rev-vdW-DF2 run on adsorbed SiH2Cl2 on tetragonal WSi2(112) (Si termination, 6.4 Br/nm² preadsorbed), lateral cell area: 1.24 nm² (remark: the surface itself rearranges; an adsorbed state may be short-lived; the layer has a lower arrangement that the search missed) finished: length of the longest Cl-Si bond within the adsorbed species = 2.07 Å, Si–H bond length in the adsorbate = 1.48 Å
rev-vdW-DF2 run on SiHCl3 adsorbed on Si-terminated IrSi(011) (axes b < a < c) precovered with 5.1 F per nm², 1.57 nm² cell finished: length of the longest Cl-Si bond within the adsorbed species = 2.04 Å, Si–H bond length in the adsorbate = 1.54 Å
rev-vdW-DF2 run on SiCl4 on Si-terminated Mo3Si(110) with 7.4 Cl atoms per nm² preadsorbed, lateral cell area: 1.35 nm² finished: length of the longest Cl-Si bond within the adsorbed species = 2.04 Å